First-principles data

With r²SCAN, we obtain for an O atom (bonded to 1 In and 2 Zn; 3.01 Å from the defect) at an O vacancy (charge 0; the missing O was bonded to 1 Ga and 2 Zn; nearest metals Zn at 1.5 Å, Ga at 1.7 Å, Zn at 1.9 Å, Zn at 3.2 Å and Zn at 3.5 Å) in amorphous phase of InGaZnO4 (3 K/ps quench) (remark: not checked against measurements; a learned potential made the glass; with the core hole its sign may differ) an O 1s BE shift (initial state only) vs. mean O BE of the defect-free film of 0.11 eV and an initial-state O 1s core-level binding energy shift relative to the same atom in the defect-free structure of 0.27 eV.